DFT results

With r²SCAN, we obtain for Sc6Sn2ON in Fm-3m a N-site Vzz of 0.00 ×10²¹ V/m².
Calculations on orthorhombic ZnSr₂BaO₄ in Cmcm, #63 with r²SCAN yield an energy separation ΔE to the next valence band of 0.00 eV.